Computed values

Within PBEsol, ZnSiAs2 (R3m, No. 160) (P = 6 GPa) is found to have a theoretical bandgap energy of 0.0 eV. As measured, ZnSiAs2 (chalcopyrite, I-42d) at ambient pressure has a band gap of 1.7 eV (298 K).

ZrSe2I2 (C2/m, No. 12) (+2% biaxial strain parallel to (001)) was studied in r²SCAN+D3(BJ), where its theoretical bandgap energy equals 1.4 eV.